Computed values

Crystal & Space group & Functional & Result \\
\hline
CaRh3O4 & Pm-3n & DFT-r2SCAN & 4d orbital population per Rh atom (occupied states) 7.6; occupied Rh 4d band center relative to the Fermi level -2.30 eV; 2p orbital population per O atom (occupied states) 5.0; occupied O 2p band center relative to the Fermi level -5.10 eV \\
CoSb₂O₆ & P4₂/mnm, no. 136 & r2SCAN+U shifted to the HSE06 gap & calculated optical absorption onset relative to Eg 1.25 eV; photon energy at which the direct absorption coefficient reaches 10 μm⁻¹ 4.27 eV; optical absorption coefficient for vertical transitions at a wavelength of 589 nm 0.016 per μm; ideal solar conversion efficiency of a 0.5 micron thick PV cell without phonon-assisted absorption 4.2 % \\